{"formula": "Ba4MgIn", "sg": "P4/mmm", "case": "neutral Ba vacancy (4-fold site), 24-atom cell", "xc": "vdW-DF2", "electronic density of states near the Fermi level (within about 0.4 eV) [states/eV per atom]": 1.175}
{"formula": "In3AlP4 (indium aluminum phosphide)", "sg": "R-3m, #166", "case": "V_P[0] (next to 3 Al and 3 In), 32-atom cell", "xc": "r2SCAN+SOC", "electronic density of states near the Fermi level (within about 0.4 eV) [states/eV per atom]": 0.289}
{"formula": "Hf2InN (hafnium indium nitride)", "sg": "P6_3/mmc, #194", "case": "W_Hf, 1 in 16", "xc": "DFT-PBEsol", "electronic density of states near the Fermi level (within about 0.4 eV) [states/eV per atom]": 0.361}
{"formula": "Sr3Pd2As3 (strontium palladium arsenide)", "sg": "P2_1/m, #11", "case": "As_Pd[0], 32-atom cell", "xc": "DFT-r2SCAN", "electronic density of states near the Fermi level (within about 0.4 eV) [states/eV per atom]": 0.293}
{"formula": "CaLa3Fe4O12 (calcium lanthanum iron oxide)", "sg": "Pm, #6", "case": "V_O[0] (site 5 of 8), 40-atom cell", "xc": "DFT-r2SCAN", "electronic density of states near the Fermi level (within about 0.4 eV) [states/eV per atom]": 0.206, "spin polarisation in the vicinity of the Fermi level [%]": -35.59, "net μ_spin per cell [Bohr magnetons]": 36.91, "largest local spin magnetic moment μ_spin [Bohr magnetons]": 3.984}
{"formula": "MnIr2Al3", "sg": "P4/mmm", "case": "Hg substituting for Al (8-fold site), 1 in 12", "xc": "DFT-r2SCAN", "electronic density of states near the Fermi level (within about 0.4 eV) [states/eV per atom]": 0.358, "spin polarisation in the vicinity of the Fermi level [%]": -22.83, "net μ_spin per cell [Bohr magnetons]": 11.5, "largest local spin magnetic moment μ_spin [Bohr magnetons]": 3.107}
{"formula": "B2 MnPd", "sg": "Pm-3m", "case": "Ir substituting for Pd, 1 in 16", "xc": "DFT-r2SCAN", "electronic density of states near the Fermi level (within about 0.4 eV) [states/eV per atom]": 0.438, "net μ_spin per cell [Bohr magnetons]": 0.000, "largest local spin magnetic moment μ_spin [Bohr magnetons]": 4.274}
{"formula": "Sr-Au-Al-Sn compound Sr2Au4AlSn3", "sg": "P-4m2, #115", "case": "Eu_Sr, 1 in 6", "xc": "DFT-PBEsol", "electronic density of states near the Fermi level (within about 0.4 eV) [states/eV per atom]": 0.576, "spin polarisation in the vicinity of the Fermi level [%]": 32.65, "net μ_spin per cell [Bohr magnetons]": 6.891, "largest local spin magnetic moment μ_spin [Bohr magnetons]": 6.827}
{"formula": "TiWMo2Si8 (titanium tungsten molybdenum silicide)", "sg": "P4/mmm, #123", "case": "V_W[0], 48-atom cell", "xc": "optB88-vdW", "electronic density of states near the Fermi level (within about 0.4 eV) [states/eV per atom]": 0.277}
{"formula": "NiAl7", "sg": "Fm-3m", "xc": "rVV10", "electronic density of states near the Fermi level (within about 0.4 eV) [states/eV per atom]": 0.442}
{"formula": "Nb3Si5C8", "sg": "P3m1", "case": "N substituting for C (site 4 of 8), 4.17% N", "xc": "DFT-HSE06", "remark": "doubtful: the cell isn't fully relaxed", "electronic density of states near the Fermi level (within about 0.4 eV) [states/eV per atom]": 0.273}
{"formula": "Hf3Se9TeTi2", "sg": "P3m1, #156", "case": "V_Hf[0] (site 1 of 3), 45-atom cell", "xc": "DFT (LDA)", "electronic density of states near the Fermi level (within about 0.4 eV) [states/eV per atom]": 0.434}
{"formula": "Zr-Ag compound Zr3Ag", "sg": "Pm-3n, #223", "case": "Pd_Ag, 25% Pd", "xc": "DFT-PBEsol", "electronic density of states near the Fermi level (within about 0.4 eV) [states/eV per atom]": 1.143}
{"formula": "Y3Si2", "sg": "P4/mbm", "case": "neutral Y vacancy (6-fold site), 30-atom cell", "xc": "HISS", "electronic density of states near the Fermi level (within about 0.4 eV) [states/eV per atom]": 0.432}
{"formula": "Ta-Nb-W-Ru compound Ta5NbW3Ru3", "sg": "Pm, #6", "xc": "r2SCAN+D3(BJ)", "remark": "doubtful: the average over energy may be far from the value at the Fermi level itself, and can even change the other way", "electronic density of states near the Fermi level (within about 0.4 eV) [states/eV per atom]": 0.403}
{"formula": "Al4As3N", "sg": "C2, #5", "xc": "HLE17", "electronic density of states near the Fermi level (within about 0.4 eV) [states/eV per atom]": 0.109}
{"formula": "Nb-Ni-Au compound Nb6NiAu", "sg": "Pm-3, #200", "case": "Co_Ni, 1 in 4", "xc": "HSE12s", "electronic density of states near the Fermi level (within about 0.4 eV) [states/eV per atom]": 0.948}
{"formula": "MnCr2B4", "sg": "Immm", "xc": "BEEF-vdW", "electronic density of states near the Fermi level (within about 0.4 eV) [states/eV per atom]": 0.651, "spin polarisation in the vicinity of the Fermi level [%]": 0.54, "largest local spin magnetic moment μ_spin [Bohr magnetons]": 1.396}
{"formula": "CHf3N6Ti4", "sg": "R3m, #160", "case": "Sn_Ti (site 3 of 4), 8.33% Sn", "xc": "r2SCAN+D3(BJ)", "electronic density of states near the Fermi level (within about 0.4 eV) [states/eV per atom]": 0.345}
{"formula": "Gd2Co2Pb5Si (gadolinium cobalt lead silicide)", "sg": "Amm2, #38", "xc": "DFT-PBEsol", "electronic density of states near the Fermi level (within about 0.4 eV) [states/eV per atom]": 1.477, "spin polarisation in the vicinity of the Fermi level [%]": -67.35, "G_VRH [GPa]": 17.60, "modulus of elasticity (Hill average) [GPa]": 48.83, "maximum zone-centre vibrational frequency of the computational cell [cm-1]": 403.8, "largest local spin magnetic moment μ_spin [Bohr magnetons]": 6.932}
{"formula": "Ti2CuAl3", "sg": "P3m1", "case": "neutral Ti vacancy (next to 6 Al and 6 Ti), 24-atom cell", "xc": "DFT-r2SCAN", "electronic density of states near the Fermi level (within about 0.4 eV) [states/eV per atom]": 0.671}
{"formula": "As2La2O2PdZn", "sg": "P-4m2, #115", "case": "S_As, 1 in 8", "xc": "DFT-HSE06", "electronic density of states near the Fermi level (within about 0.4 eV) [states/eV per atom]": 0.209}
{"formula": "Ga4InP2Sb3", "sg": "R3m, #160", "xc": "BLYP", "electronic density of states near the Fermi level (within about 0.4 eV) [states/eV per atom]": 0.046}
{"formula": "RuO2", "sg": "Pa-3", "case": "W substituting for Ru, 1 in 8", "xc": "DFT-r2SCAN", "electronic density of states near the Fermi level (within about 0.4 eV) [states/eV per atom]": 0.566}
{"formula": "Ni6TiSi3Ge", "sg": "Amm2", "xc": "DFT-HSE06", "electronic density of states near the Fermi level (within about 0.4 eV) [states/eV per atom]": 0.364, "mixing enthalpy with respect to P-6m2 Ni6TiGe4 and P-6m2 Ni6TiSi4 [meV per atom]": -4.069}
{"formula": "CSi6", "sg": "I-4m2, #119", "case": "Ge_Si (site 4 of 7), 8.33% Ge", "xc": "DFT-HSE06", "electronic density of states near the Fermi level (within about 0.4 eV) [states/eV per atom]": 0.024}
{"formula": "rock-salt hafnium carbide", "sg": "Fm-3m, #225", "xc": "TPSS", "electronic density of states near the Fermi level (within about 0.4 eV) [states/eV per atom]": 0.140}
{"formula": "Hf3Zr5N8 (hafnium zirconium nitride)", "sg": "P3m1, #156", "case": "Ta_Zr (site 2 of 5), 20% Ta", "xc": "DFT-r2SCAN", "electronic density of states near the Fermi level (within about 0.4 eV) [states/eV per atom]": 0.256}
{"formula": "HfNb3V2N6 (hafnium niobium vanadium nitride)", "sg": "P3m1, #156", "case": "Zr_Hf, 1 in 4", "xc": "DFT-HSE06", "electronic density of states near the Fermi level (within about 0.4 eV) [states/eV per atom]": 0.200}
{"formula": "Zr6AlC4 (zirconium aluminum carbide)", "sg": "P2_1/m, #11", "case": "Pb_Al, 1 in 4", "xc": "r2SCAN+SOC", "electronic density of states near the Fermi level (within about 0.4 eV) [states/eV per atom]": 0.328}
{"formula": "Sr4Pd5Zn3", "sg": "P-6m2", "case": "Mg substituting for Zn (site 2 of 2), 1 in 9", "xc": "r2SCAN+SOC", "electronic density of states near the Fermi level (within about 0.4 eV) [states/eV per atom]": 0.368}
{"formula": "VMo6", "sg": "R-3m", "xc": "r2SCAN+D3(BJ)", "electronic density of states near the Fermi level (within about 0.4 eV) [states/eV per atom]": 0.515}